Computed values

At the r²SCAN level, a Ga atom (with a share of the trapped electrons; neighbours O at 1.95, 1.96, 2.00 and 2.05 Å; nearest metal Ga at 2.46 Å; 1.81 Å from the defect) at an O vacancy (charge 0; the missing O was bonded to 3 Ga and 1 Zn; nearest metals Ga at 1.6 Å, Ga at 1.8 Å, Ga at 2.1 Å, Zn at 2.7 Å and Ga at 3.5 Å) in gallium zinc oxide (amorphous, 5 Ga per 1 Zn) (remark: such values missed their lab check; a learned potential made the glass) shows a ⁷¹Ga C_Q of 16.5 MHz and an electric field gradient asymmetry parameter of 0.45.
At the r²SCAN level, a Ga atom (bonded to 4 O; 2.99 Å from the defect) at an O vacancy holding one H (charge +1; as H on metal; the missing O was bonded to 1 In and 2 Ga; nearest metals Ga at 2.0 Å, In at 2.1 Å, Ga at 3.0 Å, Ga at 3.1 Å and Ga at 3.6 Å) in indium gallium oxide (amorphous, 1 In per 5 Ga) (remark: such values missed their lab check; a learned potential made the glass) shows a ⁷¹Ga C_Q of 23.1 MHz and an electric field gradient asymmetry parameter of 0.28.